First-principles data

At the r2SCAN+rVV10 level, InMe3 adsorbed on GaN(10-10), with one NH2 on each top Ga and one H on each top N (molecular adsorption, coverage 1.01 nm⁻²) shows a deformation energy of the surface of 0.40 eV, a ΔE_def of the adsorbate of 0.18 eV, a ΔE_int of the deformed adsorbate and slab of -1.73 eV and a nonlocal correlation contribution to the adsorption energy (dispersion) of -0.41 eV.
According to r2SCAN+rVV10, acetic acid adsorbed on bare tetragonal SrTiO3(001), SrO-ended (molecular adsorption, coverage 0.83 nm⁻²) (remark: the real surface's reconstruction is left out; at best metastable, as a reacted form is lower in r2SCAN+rVV10) has a deformation energy of the surface of 1.08 eV, a ΔE_def of the adsorbate of 3.14 eV, a ΔE_int of the deformed adsorbate and slab of -6.13 eV and a nonlocal correlation contribution to the adsorption energy (dispersion) of -0.28 eV.
At the r2SCAN+rVV10 level, MgCp2 adsorbed on a free monolayer of h-BN (molecular adsorption, coverage 0.74 nm⁻²) shows a deformation energy of the surface of 0.01 eV, a ΔE_def of the adsorbate of 0.00 eV, a ΔE_int of the deformed adsorbate and slab of -0.45 eV and a nonlocal correlation contribution to the adsorption energy (dispersion) of -0.29 eV.
According to r2SCAN+rVV10, N2H4 on the clean TiN(111) surface, Ti-terminated (molecular adsorption, coverage 1.08 nm⁻²) (remark: the slab's magnetism is unchecked; the slab's magnetism is probably much exaggerated; at best metastable, as a reacted form is lower in r2SCAN+rVV10) has a deformation energy of the surface of 0.05 eV, a ΔE_def of the adsorbate of 0.42 eV, a ΔE_int of the deformed adsorbate and slab of -2.30 eV, a nonlocal correlation contribution to the adsorption energy (dispersion) of -0.28 eV, a zero-point energy change upon adsorption (ΔZPE) of 0.00 eV and a highest harmonic ν̃ of the adsorbate of 3450 cm⁻¹.
At the r2SCAN+rVV10 level, OH on F-passivated α-Al2O3(1-102) with 8.2 terminal and 8.2 bridging F per nm² (molecular adsorption, coverage 0.82 nm⁻²) (remark: the gap nearly closes, so it's sensitive to the cell and method; the surface is metastable, as it has a lower form; a bond of the surface opens) shows a deformation energy of the surface of 5.31 eV, a ΔE_def of the adsorbate of 0.01 eV, a ΔE_int of the deformed adsorbate and slab of -7.00 eV, a nonlocal correlation contribution to the adsorption energy (dispersion) of -0.05 eV, a zero-point energy change upon adsorption (ΔZPE) of 0.18 eV and a highest harmonic ν̃ of the adsorbate of 3814 cm⁻¹.
At the r2SCAN+rVV10 level, BCl3 on (2×2)-reconstructed GaAs(100) with one H per surface As dimer (molecular adsorption, coverage 0.78 nm⁻²) shows a deformation energy of the surface of 0.24 eV, a ΔE_def of the adsorbate of 1.11 eV, a ΔE_int of the deformed adsorbate and slab of -2.08 eV, a nonlocal correlation contribution to the adsorption energy (dispersion) of -0.32 eV, a zero-point energy change upon adsorption (ΔZPE) of 0.00 eV and a highest harmonic ν̃ of the adsorbate of 753 cm⁻¹.
According to r2SCAN+rVV10, PH3/AlN(10-10)-(NH2,H) with one NH2 on every top Al and one H on every top N (molecular adsorption, coverage 1.08 nm⁻²) has a deformation energy of the surface of 0.00 eV, a ΔE_def of the adsorbate of 0.00 eV, a ΔE_int of the deformed adsorbate and slab of -0.25 eV, a nonlocal correlation contribution to the adsorption energy (dispersion) of -0.14 eV, a zero-point energy change upon adsorption (ΔZPE) of 0.04 eV and a highest harmonic ν̃ of the adsorbate of 2399 cm⁻¹.
According to r2SCAN+rVV10, SiMe4 adsorbed on bare bixbyite In2O3(111) (molecular adsorption, coverage 0.56 nm⁻²) has a deformation energy of the surface of 0.01 eV, a ΔE_def of the adsorbate of 0.02 eV, a ΔE_int of the deformed adsorbate and slab of -0.76 eV and a nonlocal correlation contribution to the adsorption energy (dispersion) of -0.38 eV.
At the r2SCAN+rVV10 level, Ta(NMe2)5 adsorbed on aminated monoclinic HfO2(001), with 3.8 bridging NH2 and 3.8 bridging OH per nm² (molecular adsorption, coverage 0.95 nm⁻²) (remark: the surface is metastable, as it has a lower form) shows a deformation energy of the surface of 0.01 eV, a ΔE_def of the adsorbate of 0.07 eV, a ΔE_int of the deformed adsorbate and slab of -1.18 eV and a nonlocal correlation contribution to the adsorption energy (dispersion) of -0.89 eV.
According to r2SCAN+rVV10, ClF3 on Si(110) whose top Si atoms each carry one H (molecular adsorption, coverage 0.80 nm⁻²) (remark: at best metastable, as a reacted form is lower in r2SCAN+rVV10) has a deformation energy of the surface of 0.04 eV, a ΔE_def of the adsorbate of 0.06 eV, a ΔE_int of the deformed adsorbate and slab of -0.46 eV, a nonlocal correlation contribution to the adsorption energy (dispersion) of -0.16 eV, a zero-point energy change upon adsorption (ΔZPE) of 0.00 eV and a highest harmonic ν̃ of the adsorbate of 627 cm⁻¹.
At the r2SCAN+rVV10 level, aniline adsorbed on Ge(111), with one H on each top Ge atom (coverage 0.80 per nm², intact) shows a deformation energy of the surface of 0.01 eV, a ΔE_def of the adsorbate of 0.00 eV, a ΔE_int of the deformed adsorbate and slab of -0.41 eV and a nonlocal correlation contribution to the adsorption energy (dispersion) of -0.28 eV.
At the r2SCAN+rVV10 level, Mo(CO)6/hydroxylated β-Ga2O3(010) with terminal and bridging OH coverages of 5.8 and 5.8 nm⁻² respectively (molecular adsorption, coverage 0.73 nm⁻²) shows a deformation energy of the surface of 0.09 eV, a ΔE_def of the adsorbate of 0.02 eV, a ΔE_int of the deformed adsorbate and slab of -0.88 eV and a nonlocal correlation contribution to the adsorption energy (dispersion) of -0.51 eV.
According to r2SCAN+rVV10, the CH4 adsorption complex on an isolated two-dimensional MoSe2 single layer (molecular adsorption, coverage 0.66 nm⁻²) has a deformation energy of the surface of 0.00 eV, a ΔE_def of the adsorbate of 0.00 eV, a ΔE_int of the deformed adsorbate and slab of -0.12 eV, a nonlocal correlation contribution to the adsorption energy (dispersion) of -0.09 eV, a zero-point energy change upon adsorption (ΔZPE) of 0.02 eV and a highest harmonic ν̃ of the adsorbate of 3143 cm⁻¹.
At the r2SCAN+rVV10 level, RuCp2 adsorbed on amorphous Si3N4 with 4.3 F and 4.3 NH per nm² (molecular adsorption, coverage 0.86 nm⁻²) (remark: one small patch, and a learned potential made the glass; the surface is metastable, as it has a lower form) shows a deformation energy of the surface of 0.01 eV, a ΔE_def of the adsorbate of 0.01 eV, a ΔE_int of the deformed adsorbate and slab of -0.66 eV and a nonlocal correlation contribution to the adsorption energy (dispersion) of -0.44 eV.
At the r2SCAN+rVV10 level, GaEt3 adsorbed on bare θ-TaN(0001), ending in Ta (molecular adsorption, coverage 1.12 nm⁻²) (remark: the surface is metastable, as it has a lower form; at best metastable, as a reacted form is lower in r2SCAN+rVV10) shows a deformation energy of the surface of 0.25 eV, a ΔE_def of the adsorbate of 2.08 eV, a ΔE_int of the deformed adsorbate and slab of -5.33 eV and a nonlocal correlation contribution to the adsorption energy (dispersion) of -0.83 eV.
According to r2SCAN+rVV10, Ru(EtCp)2 adsorbed on hydroxylated wurtzite ZnO(0001), with 5.6 bridging OH per nm² (molecular adsorption, coverage 0.92 nm⁻²) (remark: the slab has an unscreened polarization field) has a deformation energy of the surface of 0.05 eV, a ΔE_def of the adsorbate of 0.09 eV, a ΔE_int of the deformed adsorbate and slab of -1.27 eV and a nonlocal correlation contribution to the adsorption energy (dispersion) of -0.76 eV.
At the r2SCAN+rVV10 level, CF4 adsorbed on the clean Al(111) surface (molecular adsorption, coverage 0.91 nm⁻²) shows a deformation energy of the surface of 0.00 eV, a ΔE_def of the adsorbate of 0.00 eV, a ΔE_int of the deformed adsorbate and slab of -0.16 eV, a nonlocal correlation contribution to the adsorption energy (dispersion) of -0.11 eV, a zero-point energy change upon adsorption (ΔZPE) of 0.00 eV and a highest harmonic ν̃ of the adsorbate of 1242 cm⁻¹.
According to r2SCAN+rVV10, α-cristobalite SiO2(101) with 4.9 F per nm² and adsorbed Si2H6 (molecular adsorption, coverage 0.61 nm⁻²) has a deformation energy of the surface of 0.00 eV, a ΔE_def of the adsorbate of 0.01 eV, a ΔE_int of the deformed adsorbate and slab of -0.32 eV and a nonlocal correlation contribution to the adsorption energy (dispersion) of -0.20 eV.
According to r2SCAN+rVV10, EtOH adsorbate on bare ZrN(100) (molecular adsorption, coverage 0.73 nm⁻²) has a deformation energy of the surface of 0.03 eV, a ΔE_def of the adsorbate of 0.02 eV, a ΔE_int of the deformed adsorbate and slab of -1.06 eV and a nonlocal correlation contribution to the adsorption energy (dispersion) of -0.27 eV.
According to r2SCAN+rVV10, CoCp2 adsorbed on a free monolayer of WS2 (coverage 0.72 per nm², intact) (remark: the gap nearly closes, so it's sensitive to the cell and method) has a deformation energy of the surface of 0.00 eV, a ΔE_def of the adsorbate of 0.01 eV, a ΔE_int of the deformed adsorbate and slab of -0.58 eV and a nonlocal correlation contribution to the adsorption energy (dispersion) of -0.37 eV.